| Compound | Space group | Case | measured | Method | Remark | Result |
|---|---|---|---|---|---|---|
| BaPtGe3 | I4mm | r2SCAN structure | - | PBEsol + Boltzmann transport with a constant relaxation time | the same calculation in r2SCAN missed its lab check on Hall coefficients for a constant mean free path; a component's sign depends on the scattering that is assumed | ordinary weak-field Hall coefficient at 295 K (negative if electron-like) (field along a) 2.38 ×10⁻¹⁰ m³/C; ordinary weak-field Hall coefficient at 295 K (negative if electron-like) (field along c) 5.66 ×10⁻¹⁰ m³/C; ordinary weak-field Hall coefficient at 295 K (negative if electron-like) (averaged over directions) 3.47 ×10⁻¹⁰ m³/C |
| CdCl2-type NiCl2 | - | - | formation enthalpy -305.5 kJ/mol (CdCl2 type) | rev-vdW-DF2 | not checked against measurements; open d shells are described poorly without a U | formation energy -0.78 eV per atom |
| adsorbed NH on Si-terminated IrSi(011), with lattice axes ordered b < a < c | - | 1.57 nm² of surface per periodic cell | - | r²SCAN+rVV10//rev-vdW-DF2 | not checked against measurements; the surface itself rearranges; at best metastable in rev-vdW-DF2; the thin slab's top layer has slid | mean formation energy per adsorbate (17.8 per nm², against NH3(g) and H2(g)) 0.79 eV |
| interfacial Re at coincident Mo(001)/TiN(001) | - | solute at the most open of the Mo sites, 0.79 nm² of interface per solute, matching 8:9 surface unit cells, rotated 45°, TiN at -0.7% and -0.7% strain | - | r²SCAN | not checked against measurements; an idealized interface, with no sites tried inside the TiN | segregation energy from a substitutional site in bulk Mo (negative if bound) 0.51 eV |
| reaction N2H4* → 2 NH2* on Mo(110) precovered with 1.1 PhEt per nm² | - | 1.75 nm² cell, PhEt: ethylbenzene | - | optB88-vdW//rev-vdW-DF2 | the same calculation in rev-vdW-DF2 missed its lab check on clean surfaces' barriers; the clean surface's cell may differ in width | energy of the transition state less that on the clean surface, both relative to the gas 0.20 eV |
| OH-terminated amorphous InGaZnO4 (6.9 OH nm⁻²) | - | surface Ga atom (bonded to 4 O, and to N of the adsorbate; 2.3 Å below the adsorbate-free surface's top heavy atom) beside intact adsorbed HNMe2, surface coverage 0.86 nm⁻² | - | r²SCAN on r²SCAN+rVV10 geometries | one small patch, and a learned potential made the glass; the surface is metastable, as it has a lower form | Bader charge of Ga (ground state) 1.91 e; Bader charge of Ga (with the core hole, counting its charge) 2.27 e |
| alpha-Al2O3 | R-3c, No. 167 | N interstitial, charge +3, atom: N with 3 O at 1.42 to 1.46 Å and 2 Al at 2.19 to 2.29 Å, part of the defect | - | PBEsol ΔSCF on r²SCAN geometries | such values missed their lab check; metastable, as the same atoms form a lower defect | core-level N 1s binding-energy shift (relative to N on O's site at charge -1) 11.23 eV |
| gas-phase ion-pair formation e⁻ + EtPO3H2 → CH2P(O)(OH)2⁻ + CH3⁺ + e⁻ | - | parent molecule: ethylphosphonic acid | - | B2GP-PLYP-D3(BJ)//ωB97X-D3(BJ) | not checked against measurements | thermochemical threshold energy at 0 K 11.75 eV |
| 4H-SiC | - | N–N complex (N_C–N_i), 4H polytype, charge 0, on the C site with 4 Si at 1.88 to 1.90 Å, atom: C with 4 Si at 1.90 to 1.92 Å, 3.1 Å from the defect | - | PBEsol ΔSCF on r²SCAN geometries | such values missed their lab check | core-level C 1s binding-energy shift (relative to the same site in the perfect crystal) 0.28 eV; core-level C 1s binding-energy shift (relative to the mean over C's sites in the perfect crystal) 0.30 eV |
| wurtzite ZnO | P63mc | interstitial H, charge +1, C3v symmetry, local vibrational mode: the highest of 3, mainly a stretch of O-H | - | r²SCAN | - | anharmonic fundamental wavenumber (along this mode alone) 3514 cm-1; anharmonic first-overtone wavenumber 6843 cm-1; anharmonic fundamental wavenumber (with D in place of H) 2592 cm-1; anharmonic H/D wavenumber ratio 1.356; anharmonic change of the wavenumber (from the harmonic one) -4.9 % |
| borosilicate glass B-O scission by OH⁻ (aqueous, cluster model BF2-OSi(OH)3) | - | plus 3 explicit H2O, etchant conc. 1 M, proceeding associatively | - | r²SCAN-D4/SMD//B3LYP-D4 | this method missed its lab check; rough, as its top isn't a saddle | Gibbs energy barrier at 25 °C (largest rise from the reactants or any minimum reached first) 88.7 kJ/mol; log10 of the Eyring rate per bond in s⁻¹ (25 °C, 1 mol/L of etchant) -2.7 |
| one Ta atom on free-standing monolayer 1H-MoTe2 with one Mo vacancy | - | where it lands | - | r²SCAN+rVV10 | - | Bader charge of Ta 1.00 e; Hirshfeld moment of Ta 1.69 μB; net spin moment 3 μB; shortest Ta-Te distance 2.58 Å |
| wurtzite AlN with B on 16.7% of the cation sites | - | stress-free, one quasi-random Al40B8N48 cell | - | r²SCAN+rVV10 | - | mean Bader charge of Al 2.50 e; mean Bader charge of B 2.19 e; mean Bader charge of N -2.45 e |
| Zn(CH2N5)(H2O)5+ = Zn(CH2N5)(OH)(H2O)2 + 2 H2O + H+ (aqueous) | - | ligand, in any protonation state: 5-aminotetrazolate | - | r²SCAN-D4/SMD//B3LYP-D4 with 12 explicit outer waters | the same calculation in ωB97M-V/SMD missed its lab check; the method's mean absolute error on like measurements is 2.6 log units | pKa at 25 °C 6.2 |
| clean (0001) surface of cobalt | - | Cl atom (in Cl2Si; bonded to Si) of reacted SiHCl3 (split into Cl2Si (on Co), H (on Co) and Cl (on Co)), surface coverage 1.19 nm⁻² | - | r²SCAN on r²SCAN+rVV10 geometries | other products may be lower | Bader charge of Cl (ground state) -0.73 e; Bader charge of Cl (with the core hole, counting its charge) -0.07 e; adsorbate's gain of Bader electrons with the core hole (which overstates the charge transfer) 0.84 |
| ZrHfO4 | Pc, No. 7 | H diffusing interstitially, an ordered alloy, path: the lowest for long-range travel within one plane, charge +1 | - | HSE06 | a rival form or path lies close; not checked against measurements | lowest principal value of the saddle's elastic dipole less the ground state's orientation average (positive if it expands the crystal) -4.7 eV; middle principal value of the saddle's elastic dipole less the ground state's orientation average (positive if it expands the crystal) -0.5 eV; highest principal value of the saddle's elastic dipole less the ground state's orientation average (positive if it expands the crystal) 8.0 eV |